CuNbS3 [C2/m] | r²SCAN+rVV10 | mass per unit volume 4.29 g cm⁻³ | energy relative to competing phases 44 meV/atom | cohesive energy 4.88 eV/atom
cubic IrSi2 [Fm-3m] | DFT-r2SCAN | mass per unit volume 9.02 g cm⁻³ | energy relative to competing phases 58 meV/atom | cohesive energy 6.02 eV/atom | density of states at the Fermi energy 0.31 per eV per atom
CrSeCl [P-3m1] | r²SCAN+rVV10 | mass per unit volume 4.34 g cm⁻³ | cohesive energy 3.77 eV/atom
cubic WFe2Be [Fm-3m] | DFT-PBEsol | mass per unit volume 11.54 g cm⁻³ | density of states at the Fermi energy 0.05 per eV per atom
rhombohedral Ba2CaB6O12 [R-3m] | DFT-r2SCAN | mass per unit volume 4.09 g cm⁻³ | energy relative to competing phases 42 meV/atom | cohesive energy 6.56 eV/atom
hexagonal RbSc(SeO3)2 [P63mc] | DFT-r2SCAN | mass per unit volume 3.81 g cm⁻³ | energy relative to competing phases -55 meV/atom | cohesive energy 4.58 eV/atom
tetragonal K2ReCl4F2 [I4/mmm] | DFT-r2SCAN | mass per unit volume 3.44 g cm⁻³ | energy relative to competing phases 30 meV/atom | cohesive energy 3.75 eV/atom
LiAlGeO4 [Imma] | DFT-r2SCAN | mass per unit volume 4.35 g cm⁻³ | energy relative to competing phases 8 meV/atom | cohesive energy 5.42 eV/atom
AgTcF7 [P1] | r²SCAN+rVV10 | mass per unit volume 5.08 g cm⁻³ | energy relative to competing phases 21 meV/atom | cohesive energy 3.76 eV/atom
tetragonal AcOBr [P4/nmm] | optB86b-vdW | mass per unit volume 7.79 g cm⁻³ | energy relative to competing phases -202 meV/atom; vs experiment: density = 7.89 g/cm³ (298 K)
cubic LuAuGe [F-43m], without spin polarization | DFT-r2SCAN | mass per unit volume 11.28 g cm⁻³ | cohesive energy 4.66 eV/atom | density of states at the Fermi energy 0.01 per eV per atom
MgNi11 [Cmmm] | DFT-r2SCAN | mass per unit volume 8.49 g cm⁻³ | cohesive energy 4.40 eV/atom | density of states at the Fermi energy 0.998 per eV per atom
orthorhombic TbOsB2 [Pnma] | DFT-PBE | mass per unit volume 12.20 g cm⁻³ | energy relative to competing phases -5 meV/atom | density of states at the Fermi energy 0.44 per eV per atom
MnCl [P63/mmc] | r²SCAN+U | mass per unit volume 2.99 g cm⁻³ | energy relative to competing phases 368 meV/atom
tetragonal Li2Mn2O3 [I-4m2] | DFT-r2SCAN | mass per unit volume 3.83 g cm⁻³ | energy relative to competing phases 56 meV/atom | cohesive energy 4.49 eV/atom
La2CoVO6 [P21/c] | r²SCAN+U | mass per unit volume 6.62 g cm⁻³ | energy relative to competing phases -2 meV/atom
hexagonal Sr2AgZn2P3 [P63mc] | DFT-r2SCAN | mass per unit volume 4.80 g cm⁻³ | energy relative to competing phases 140 meV/atom | cohesive energy 3.16 eV/atom | density of states at the Fermi energy 0.33 per eV per atom
orthorhombic Li4BeO3 [C2221] | DFT-PBE | mass per unit volume 2.21 g cm⁻³ | energy relative to competing phases 138 meV/atom | cohesive energy 4.37 eV/atom
monoclinic K3Gd2Ir2O8 [P2] | DFT-r2SCAN | mass per unit volume 6.83 g cm⁻³ | energy relative to competing phases 100 meV/atom | cohesive energy 5.15 eV/atom | density of states at the Fermi energy 0.27 per eV per atom
tetragonal Cs2PdI2Br4 [I4/mmm] | r²SCAN+rVV10 | mass per unit volume 4.99 g cm⁻³ | energy relative to competing phases -9 meV/atom | cohesive energy 2.77 eV/atom
hexagonal Ba2AgO2Cl [P-6m2] | r²SCAN+rVV10 | mass per unit volume 4.86 g cm⁻³ | energy relative to competing phases 30 meV/atom | cohesive energy 4.71 eV/atom
tetragonal Hg2SiTe4 [I-42m] | r²SCAN+rVV10 | mass per unit volume 6.77 g cm⁻³ | cohesive energy 2.39 eV/atom
orthorhombic Y3Si2C2 [Cmmm] | DFT-PBE | mass per unit volume 4.39 g cm⁻³ | energy relative to competing phases 69 meV/atom | cohesive energy 5.88 eV/atom | density of states at the Fermi energy 0.49 per eV per atom
orthorhombic BaHgSe2 [Pmc21] | DFT-r2SCAN | mass per unit volume 6.37 g cm⁻³ | energy relative to competing phases 18 meV/atom | cohesive energy 3.24 eV/atom